* tetragonal CsSn4Bi3 (P4/mmm): PET-MAD-S 1.6 (machine-learned potential) (remark: doubtful: it relaxed to a cell whose proportions differ from the given one's by over 8%) C11 51.59 GPa, C12 23.88 GPa, C13 14.57 GPa, C33 16.74 GPa, C44 1.50 GPa
* tetragonal Tl2TeS4 (I4/m): PET-OMAD-S (machine-learned potential) C11 31.20 GPa, C12 -8.12 GPa, C13 -6.41 GPa, C33 34.30 GPa, C44 -88.40 GPa, highest Gamma-point phonon wavenumber of the calculated cell 317.2 cm-1
* tetragonal Cd3SnTe4 (I-42m): DFT-PBEsol (remark: doubtful: the cell is unstable against strain in DFT) C11 43.22 GPa, C12 34.07 GPa, C13 33.53 GPa, C33 43.86 GPa, C44 -7.72 GPa
* tetragonal Na2TlPO4 (I-42m): DFT-PBEsol (remark: doubtful: the cell is unstable against strain in DFT) C11 106.0 GPa, C12 31.81 GPa, C13 42.44 GPa, C33 58.81 GPa, C44 -30.19 GPa
* NaBrCl2 (R-3m): DFT (LDA) (remark: doubtful: the cell is unstable against strain in DFT) C11 23.16 GPa, C12 35.10 GPa, C13 15.05 GPa, C33 26.57 GPa, C44 12.71 GPa
* cubic PdV (Pm-3m): PET-OMat-S (machine-learned potential) (remark: doubtful: the cell is unstable against strain in DFT) C11 138.2 GPa, C12 183.1 GPa, C44 84.28 GPa
* tetragonal CdTaN2 (I4_1/amd): PET-MAD-S 1.6 (machine-learned potential) C11 386.5 GPa, C12 191.0 GPa, C13 114.2 GPa, C33 267.6 GPa, C44 -15.34 GPa
* Na2CuPS4 (I-42m): DFT-PBEsol (remark: doubtful: the cell is unstable against strain in DFT) C11 56.91 GPa, C12 40.97 GPa, C13 31.33 GPa, C33 83.93 GPa, C44 -10.51 GPa
* tetragonal Na2LiSbS4 (P-42m): optB86b-vdW C11 21.04 GPa, C12 2.72 GPa, C13 2.44 GPa, C33 20.09 GPa, C44 0.21 GPa
* tetragonal Pd3PtGeSi3 (P4mm): PET-MAD-S 1.6 (machine-learned potential) C11 142.5 GPa, C12 135.8 GPa, C13 133.6 GPa, C33 174.6 GPa, C44 -0.78 GPa
* PbCdSn2Sb4 (I-4): PET-OMat-S (machine-learned potential) C11 40.86 GPa, C12 30.36 GPa, C13 27.91 GPa, C33 39.30 GPa, C44 -0.83 GPa
* trigonal Ba3OTe2 (P-3m1): MACE-MPA-0 (machine-learned potential) (remark: doubtful: the cell is unstable against strain in DFT) C11 38.71 GPa, C12 39.78 GPa, C13 22.88 GPa, C33 51.49 GPa, C44 24.67 GPa
* PdInAgCu (P4mm): PET-OMAD-S (machine-learned potential) (remark: doubtful: the cell is unstable against strain in DFT) C11 107.2 GPa, C12 126.3 GPa, C13 110.2 GPa, C33 156.8 GPa, C44 40.69 GPa
* hexagonal Sc3GaC (P6_3/mmc): MACE-MPA-0 (machine-learned potential) C11 174.4 GPa, C12 37.82 GPa, C13 15.50 GPa, C33 99.17 GPa, C44 -4.55 GPa
* hexagonal KICl2 (P6_3/mmc): MACE-MPA-0 (machine-learned potential) C11 12.25 GPa, C12 6.66 GPa, C13 10.29 GPa, C33 25.90 GPa, C44 -0.78 GPa
* hexagonal NaVI3 (P6_3/mmc): MACE-MPA-0 (machine-learned potential) (remark: not the ground state) C11 25.96 GPa, C12 16.26 GPa, C13 7.90 GPa, C33 22.77 GPa, C44 -8.88 GPa
* trigonal NaScSSe (P3m1): DFT-PBEsol (remark: doubtful: the cell is unstable against strain in DFT) C11 86.93 GPa, C12 29.54 GPa, C13 26.94 GPa, C33 94.40 GPa, C44 -11.71 GPa
* tetragonal TiMoSi (P4/nmm): DFT-HSE06 (remark: doubtful: the cell is unstable against strain in DFT) C11 203.8 GPa, C12 256.6 GPa, C13 101.0 GPa, C33 403.3 GPa, C44 63.03 GPa
* trigonal Ag2HfCl6 (P-31m): DFT (LDA) C11 51.78 GPa, C12 33.85 GPa, C13 19.70 GPa, C33 47.27 GPa, C44 4.12 GPa
* tetragonal K2CdGeSe4 (I-4): DFT (LDA) (remark: doubtful: the cell is unstable against strain in DFT) C11 59.52 GPa, C12 23.21 GPa, C13 19.37 GPa, C33 25.15 GPa, C44 10.25 GPa
* RbAgSi2 (P4/mmm): SevenNet-0 (machine-learned potential) (remark: doubtful: it relaxed to a cell whose proportions differ from the given one's by over 8%) C11 10.70 GPa, C12 13.74 GPa, C13 6.82 GPa, C33 198.1 GPa, C44 -4.63 GPa
* tetragonal CaAg2S2 (I4/mmm): SevenNet-0 (machine-learned potential) (remark: doubtful: the cell is unstable against strain in DFT) C11 20.39 GPa, C12 126.1 GPa, C13 35.11 GPa, C33 98.34 GPa, C44 -65.10 GPa
* Cd2BeS2Te (I-4m2): SevenNet-l3i5 (machine-learned potential) C11 63.94 GPa, C12 35.36 GPa, C13 50.36 GPa, C33 86.44 GPa, C44 -0.07 GPa
* tetragonal BaCuSn (P4/nmm): PET-OMat-S (machine-learned potential) C11 71.36 GPa, C12 14.48 GPa, C13 18.48 GPa, C33 41.42 GPa, C44 -2.82 GPa
* trigonal MgPd3Co2 (P-3m1): DFT-PBEsol (remark: doubtful: the cell is unstable against strain in DFT) C11 237.2 GPa, C12 158.4 GPa, C13 94.15 GPa, C33 277.1 GPa, C44 20.66 GPa
* tetragonal Cr2Zn (I4/mmm): DFT-PBEsol (remark: not the ground state; doubtful: the cell is unstable against strain in DFT) C11 329.7 GPa, C12 163.4 GPa, C13 131.4 GPa, C33 238.4 GPa, C44 -234.0 GPa
* trigonal Cu3AuInSn (P3m1): SevenNet-l3i5 (machine-learned potential) (remark: doubtful: the cell is unstable against strain in DFT) C11 107.9 GPa, C12 100.8 GPa, C13 85.08 GPa, C33 115.7 GPa, C44 -57.43 GPa
* trigonal Cu2ThBr6 (P-31m): rVV10 (remark: doubtful: the cell is unstable against strain in DFT) C11 25.69 GPa, C12 40.88 GPa, C13 13.23 GPa, C33 31.09 GPa, C44 5.30 GPa
* rhombohedral Ga4PN2Sb (R3m): PET-OMAD-S (machine-learned potential) C11 127.7 GPa, C12 70.56 GPa, C13 36.12 GPa, C33 143.9 GPa, C44 -18.63 GPa
* trigonal ZnYAl4 (P-3m1): DFT-PBEsol (remark: doubtful: the cell is unstable against strain in DFT) C11 110.8 GPa, C12 56.74 GPa, C13 49.03 GPa, C33 150.0 GPa, C44 -80.91 GPa
* BaH2CdO2Cl2 (P3m1): MACE-MPA-0 (machine-learned potential) C11 40.24 GPa, C12 38.87 GPa, C13 17.28 GPa, C33 31.26 GPa, C44 8.22 GPa
* tetragonal Mo2AlSb3 (P-4m2): DFT-PBEsol (remark: doubtful: the cell is unstable against strain in DFT) C11 120.8 GPa, C12 181.8 GPa, C13 90.08 GPa, C33 236.6 GPa, C44 82.85 GPa